Within r²SCAN, a neutral Al vacancy in Sc2InAlO6 [R3] (40-atom cell, from the pure elements) is found to have a formation energy of 13.16 eV.
Within revPBE, a neutral Si-on-C antisite (site 2 of 6) in PbSi5C6 [P3m1] (36-atom cell, from the pure elements) (remark: doubtful: it includes the strain energy of another functional's geometry) is found to have a formation energy of 3.27 eV.
Within GGA-PBEsol, CdMo2O8Zn [P2, no. 3] is found to have a formation energy of -1.83 eV per atom.
Within HSE06@PBE, the (101) surface of defect stannite ZnIn2Se4 [I-42m] (5.2 Å film) is found to have an electron affinity of 4.64 eV.
ReRu [R-3m] was studied in GGA-PBEsol, where its formation energy equals 0.05 eV per atom.
CdSSeSn [R3m, no. 160] was studied in rVV10, where its lattice constant a equals 4.166 Å, its lattice constant c equals 23.90 Å, its density equals 4.744 g/cm³, its mean distance to the nearest neighbour equals 2.642 Å and its mean spacing of the layers equals 7.968 Å.
Within r2SCAN+rVV10, a sheet of ZrPI [P3m1] (2 layers) (remark: doubtful) is found to have an electron affinity of 6.04 eV.
A 2D form of Sb2Se2Te [R3m, no. 160] (2 layers thick) was studied in PET-MAD-S 1.6+D3(BJ) (machine-learned potential), where its cleavage energy equals 0.38 J/m².
Within RPBE, the neutral N interstitial in beta-Co (27-atom simulation cell) is found to have a density of states within about 0.4 eV of the Fermi level of 1.054 states/eV per atom, a spin polarisation near the Fermi level of -58.43 %, a net spin moment of the cell of 41 μB and a largest spin moment on one atom of 1.714 μB.
AlBLi2S4 [I-4, no. 82] was studied in HSE03, where its computed band gap equals 3.89 eV.
The (101) surface of tetragonal BaFe2As2 [I4/mmm] (7.6 Å film) was studied in r²SCAN (remark: doubtful: it includes the strain energy of another functional's geometry), where its surface energy equals 1.22 J/m².
AgCuS2 [P21/c, no. 14] was studied in PET-OMat-S (machine-learned potential) (remark: doubtful: it relaxed to a cell whose proportions differ from the given one's by over 8%), where its shear modulus (Hill average) equals 15.15 GPa and its Young's modulus (Hill average) equals 40.40 GPa.